Simulation summary

Formula  Space group  System  Theory  Remark  Result
quartz (SiO₂)  P3₂21, trigonal  (Sn_Si–Zr_Si) defect complex, charge +1, spin 1/2, about C1 symmetry, nucleus: Si with 4 O at 1.59 to 1.63 Å, 3.71 Å from the atom with the most spin  HSE06  -  Voronoi spin population of the atom 0.000 electrons
oxygen vacancy with an added chlorine atom near the interface of orthorhombic HfO₂(100) deposited on amorphous SiO₂  -  offset 0.3 Å from interface no. 1 toward the interior of the orthorhombic HfO₂  TASK  one site in one model; includes a wider rearrangement of the stack; the same calculation in HSE06 missed its lab check  E_t − E_V (+1/-1, o-HfO₂) 3.93 eV
(011̄2) InF₃ surface  -  reaction In* + 3 F* + N2H4(g) → In vacancy + InF3(N2H4)(g) at a top In atom (originally bonded to 6 F), periodic surface cell, 1.17 nm² in area  rev-vdW-DF2//r²SCAN+rVV10  not checked against measurements  total reaction energy per atom removed 2.84 eV
adsorbate-free Ru(0001)  -  C atom (bonded to 3 H and Si; one of 2 alike) of intact adsorbed SiMe2Cl2, areal coverage of 0.99 per square nanometer  RPBE ΔSCF on r²SCAN+rVV10 geometries  not checked against measurements; at best metastable, as a reacted form is lower; the hole is probably overscreened in this small cell  core-level C 1s binding-energy shift (relative to C bonded to 3 H and Si in gaseous SiMe2Cl2, after adding the adsorbate-free surface's work function) -0.87 eV
adsorbate-free Ta(110)  -  surface Ta atom (bonded to H and 10 Ta; level with the adsorbate-free surface's top heavy atom; one of 2 alike) beside the adsorbed product of the step OMe* → H2C=O* + H* (earlier: OMe is adsorbed alone), areal coverage of 0.81 per square nanometer  PBEsol ΔSCF on r²SCAN+rVV10 geometries  the product may have lower forms  Ta 4f7/2 binding energy (referenced to the Fermi level, calibrated to one measured line) 21.99 eV; tantalum 4f7/2 core-electron binding energy shift (ΔCEBE) from the same level in the substrate 0.42 eV
oxygen vacancy in amorphous In–Ga–Zn–O (In:Ga:Zn = 4:2:3)  -  simulation cell of 168 atoms, sample ID 6  r²SCAN + transition-state theory  a learned potential made the glass; not checked against measurements; corrected for the glass's own relaxation  log D_0 (base 10, D_0 in cm²/s) from the Arrhenius relation D = D_0 exp(-E_a/kT), q = +2, 100 to 400 °C -1.6
Si(110), with one H on each top Si atom  -  etch step (*Si)(*SiH)2Si(OH) + OH(g) → (*SiH)2Si(OH)2 + *Si• (OH• breaking the Si-Si back bond), 1.25 nm² cell  RPBE//r²SCAN+rVV10  not checked against measurements  reaction energy referenced to the separated reactants -2.18 eV
rhombohedral perovskite LaAlO₃  -  (Mg_Al–V_O) defect complex, defect charge of -1  r2SCAN  such values missed their lab check, which had only other elements  initial-state La 3d core-level binding energy shift relative to the pristine crystal for an atom 2.7 Å from the defect center -0.28 eV; initial-state Al 2p core-level binding energy shift relative to the pristine crystal for an atom 2.8 Å from the defect center -0.11 eV; initial-state La 3d core-level binding-energy shift relative to the perfect crystal, averaged over 2 atoms 2.8 Å from the defect center -0.36 eV; initial-state La 3d core-level binding energy shift relative to the pristine crystal for an atom 2.9 Å from the defect center -0.41 eV; initial-state La 3d core-level binding energy shift relative to the pristine crystal for an atom 3.9 Å from the defect center -0.06 eV
amorphous ternary oxide containing indium and gallium in a mole ratio of 1 to 5  -  O atom (bonded to 3 Ga; 1.46 Å from the defect) at an O vacancy (charge +2; the missing O was bonded to 3 Ga; nearest metals Ga at 1.7 Å, Ga at 2.1 Å, Ga at 2.2 Å, Ga at 2.5 Å and Ga at 3.3 Å)  r2SCAN  not checked against measurements; a learned potential made the glass; without the cell's charged background, about 0.2 eV higher per unit of positive charge; with the core hole its sign may differ  initial-state contribution to the O 1s binding energy shift from the average over O atoms in the defect-free film 0.35 eV; O 1s binding energy shift in the initial-state approximation, relative to the same atom without the defect 0.61 eV
hexagonal La₂O₃  -  Pdᵢ  DD-RSH-CAM  -  nearest-neighbor Pd-O distance (charge state -2) 2.63 Å
AlClF₂/D0_23-ZrAl₃(110) (Al-terminated)  -  -  detailed balance with unit sticking on optB88-vdW//rev-vdW-DF2  the same calculation in rev-vdW-DF2 missed its lab check on binding energies  log10 k_des(200 °C) in s⁻¹ -7.0; log10 k_des(300 °C) in s⁻¹ -2.8; log10 k_des(400 °C) in s⁻¹ 0.1
Ti/Hf(0001) (single adatom, B step, triangular microfacet)  -  -  PBEsol  functionals disagree on its spin  first-neighbour Hf distance at the step foot 2.66 Å; absolute value of the Hirshfeld magnetic moment at the step's foot 0.00 Bohr magnetons
fluorinated bixbyite In₂O₃(111) with 10.1 F/nm²  -  etch step HF(g) → F (on 1 In) + H (on 1 O) (HF splitting its H-F bond, starting over In and O), periodic surface cell, 1.78 nm² in area  HSE06-D3(BJ)//r²SCAN+rVV10  not checked against measurements; a higher saddle may lie on the way; the surface has many forms, and lower ones may exist  E(TS) − E(adsorbed state) 0.65 eV; ΔE_TS (relative to the separated reactants) -0.34 eV; reverse activation energy 0.14 eV
(101̄4) FeCl₂ surface  -  top Fe atom (originally bonded to 5 Cl) carrying 2 NH3, periodic surface cell, 1.50 nm² in area  r²SCAN+rVV10  -  atoms-in-molecules (AIM) Bader charge of Fe 1.35 e; combined Bader charge of the ligands 0.18 e; outward displacement Δz of the iron atom 0.28 Å; shortest surface bond of the Fe atom 2.42 Å; number of remaining Fe–surface bonds 4
amorphous ternary oxide containing gallium and zinc in a mole ratio of 5 to 1  -  O atom (bonded to 2 Ga and 1 Zn; 2.76 Å from the defect) at an O vacancy with one H 2.8 Å away (charge -1; as H on metal; the missing O was bonded to 3 Ga; the metals nearest to the vacant site are Ga at 1.5 Å, Ga at 1.6 Å, Ga at 2.3 Å, Ga at 2.9 Å and Ga at 3.1 Å)  r2SCAN  such values missed their lab check; a learned potential made the glass; metals trap two of the electrons  C_Q(¹⁷O) 5.79 MHz; electric-field-gradient (EFG) asymmetry η 0.21
reaction H₂O* + I* → HI* + OH* on Al-terminated NiAl(100)  -  -  harmonic transition-state theory on RPBE//rev-vdW-DF2  a lower minimum lies just before the saddle; no saddle was found on the path  log10 of the forward rate constant in s⁻¹ at 200 °C, per site at unit coverages 5.4; log10 of the forward rate constant in s⁻¹ at 300 °C, per site at unit coverages 6.8; log10 of the forward rate constant in s⁻¹ at 400 °C, per site at unit coverages 7.9
dissociation of adsorbed MoOI into MoO* and I* on Si-terminated Mo₅Si₃(110)  -  -  rev-vdW-DF2  this method puts whole depositions too far uphill  reaction energy at infinite separation of the adsorbed species 0.33 eV
a bilayer of GaSe-type Ga2SSe (S-Ga-Ga-Se from the bottom) on PtSe2 midway between AbC AccA and AbC BaaB stacking  -  sites lettered from the bottom, anions in capitals, strained to a common lattice  optB86b-vdW  not checked against measurements  electrostatic potential difference (vacuum above minus vacuum below) 356.0 mV
gas-phase dissociative ionization e⁻ + Ni(OH)(iPr-amd) → Ni(OH) + iPr-amd⁺ (rearranged) + 2 e⁻  -  iPr-amd: N,N'-diisopropylacetamidinato  r²SCAN-D4//ωB97X-D3(BJ)  not checked against measurements  thermochemical threshold E_th(0 K) 9.57 eV
zinc-blende SiGe  F4̄3m, cubic  Au_Si, ordered alloy phase, net charge -1  r2SCAN  such values missed their lab check; the ground state's spin is unsure; one k-point can split like atoms by about 0.3 eV  initial-state Ge 2p ΔBE referenced to the defect-free host (1 atom, distance to defect center 2.4 Å, algebraic minimum over 2 nonequivalent sites at that distance) -0.78 eV; initial-state Ge 2p core-level binding energy shift relative to the pristine crystal, averaged over 2 atoms at 2.4 Å from the defect center (higher value of 2 inequivalent site types at that distance) -0.60 eV; initial-state Ge 2p core-level binding energy shift relative to the pristine crystal for an atom 2.5 Å from the defect center -0.29 eV
beta-Si₃N₄  P6₃/m, hexagonal  (Ge_Si–P_Si) defect complex, total magnetic moment 1 μB for q = -2 and 0 μB for q = -3  HSE06  it has rearranged away from the named sites; one charge is never the lowest (negative U); the pair isn't bound at some charges; such values missed their lab check  full width at half maximum of the emission band at 0 K for hole capture at charge -3 0.64 eV
m-HfO₂  -  (F_O–S_O) defect complex, energetically preferred configuration in each charge state  HSE06  its two charges lie on unlike sites or axes; not checked against measurements  (−/+) level relative to the valence band maximum 5.32 eV; shift per unit pressure of the (+1/-1) defect level measured from the valence band edge, E_T − E_V 25 meV/GPa; pressure coefficient of the energy separation from the (+1/-1) level up to the CBM -25 meV/GPa
F occupying the oxygen site in underdense a-InGaZnO₄ (ρ = 4.75 g cm⁻³)  -  mean across sites  r2SCAN  a learned potential made the glass; not checked against measurements; a lower hop is often missed; one hop doesn't show how mobile it is  lowest single-hop migration barrier of F, charge +1 1.62 eV
N-for-O substitution in amorphous Ga-Zn oxide with 1 Ga to every 1 Zn  -  averaged over 7 sites where the replaced O was coordinated by 2 Ga and 1 Zn  HSE06  a learned potential made the glass; not checked against measurements, and a related check on crystals missed  reaction energy E_r for occupying the vacant O site from ½N₂ (charge state going from 0 to -1, electron chemical potential at the CBM, negative if downhill) -0.41 eV; reaction energy E_r for occupying the vacant O site from ½N₂ (charge state going from +2 to -1, electron chemical potential at the CBM, negative if downhill) -1.71 eV